DFT-r2SCAN predicts that a neutral v_{V} center (site 1 of 2) in Mo5V4 in C2/m (supercell of 36 atoms) has a density of states within about 0.4 eV of the Fermi level of 0.740 states/eV per atom.

DFT-PBEsol predicts that Cd2MgSTe2(11-20) surface in P3m1 (film thickness 11.0 Å) has a surface energy of 0.27 J/m².

DFT-PBEsol gives Co3RuSi4Zr4 in P-1 (remark: doubtful: it relaxed to a cell whose proportions differ from the given one's by over 8%) a volume of 14.8 Å³ per atom.

r2SCAN+SOC gives a neutral Se vacancy (next to 6 Ca) in Ca4LaSe5 in I4/mmm (30-atom cell, from the pure elements) a formation energy of 5.17 eV.

DFT (LDA) predicts that the (010) surface of Ga4NP2As in Cm (9.3 Å film) has a calculated smallest direct gap of 1.005 eV.

r2SCAN+D3(BJ)-ATM gives AlAu2Ca(11-20) surface in R-3m (film thickness 8.9 Å) a surface energy of 1.18 J/m².

DFT-r2SCAN predicts that ordered Mo0.5W0.5O3 in P4mm has a formation energy of -2.19 eV per atom.

DFT-r2SCAN predicts that Ba4Bi4GeSn in Cm has an energy of mixing from Ba2GeBi2 and Ba2SnBi2 in the C2/m structure of 2.575 meV/atom.